First-principles data

Compound & Space group & Functional & Remark & Result \\
\hline
HfP$_{2}$ & Pnma & r2SCAN+rVV10//rev-vdW-DF2 & not checked against measurements & harmonic formation enthalpy at 298 K relative to solid Hf and black P -1.045 eV atom⁻¹ \\
Rh$_{7}$B$_{3}$ & P6$_{3}$mc & RPBE//rev-vdW-DF2 & not checked against measurements & enthalpy of formation at 298 K (harmonic approximation) -0.266 eV atom⁻¹ \\
Sc$_{2}$C & P$\bar{3}$m1 & optB88-vdW//rev-vdW-DF2 & not checked against measurements & enthalpy of formation at 298 K (harmonic approximation) -0.534 eV atom⁻¹ \\
RuB & P$\bar{6}$m2 & RPBE//rev-vdW-DF2 & not checked against measurements & enthalpy of formation at 298 K (harmonic approximation) -0.338 eV atom⁻¹ \\
RuI$_{3}$ & Pmmn & r2SCAN+rVV10//rev-vdW-DF2 & not checked against measurements & harmonic formation enthalpy at 298 K relative to solid Ru and gaseous I2 at 1 bar -0.427 eV atom⁻¹ \\
monoclinic HfO$_{2}$ & P2$_{1}$/c & optB88-vdW//rev-vdW-DF2 & not checked against measurements & harmonic formation enthalpy at 298 K relative to solid Hf and gaseous O$_{2}$ at 1 bar -3.756 eV atom⁻¹ \\
Hf4Al3 & P6/mmm & r2SCAN+rVV10//rev-vdW-DF2 & - & enthalpy of formation at 298 K (harmonic approximation) -0.449 eV atom⁻¹ \\
Ta$_{6}$Zn$_{7}$ & R$\bar{3}$m & r2SCAN+rVV10//rev-vdW-DF2 & not checked against measurements & enthalpy of formation at 298 K (harmonic approximation) -0.162 eV atom⁻¹ \\
MoI2 & Cmce & optB88-vdW//rev-vdW-DF2 & not checked against measurements & harmonic formation enthalpy at 298 K relative to solid Mo and gaseous I2 at 1 bar -0.660 eV atom⁻¹ \\
high-temperature V3O5 & C2/c & r2SCAN+rVV10//rev-vdW-DF2 & not checked against measurements; open d shells are described poorly without a U & harmonic formation enthalpy at 298 K relative to solid V and gaseous O$_{2}$ at 1 bar -2.725 eV atom⁻¹ \\
Nb$_{5}$Si$_{3}$ & I4/mcm & RPBE//rev-vdW-DF2 & - & enthalpy of formation at 298 K (harmonic approximation) -0.675 eV atom⁻¹ \\
B20 PdAl & - & optB88-vdW//rev-vdW-DF2 & counts from a falsely ferromagnetic state of an element & enthalpy of formation at 298 K (harmonic approximation) -0.899 eV atom⁻¹ \\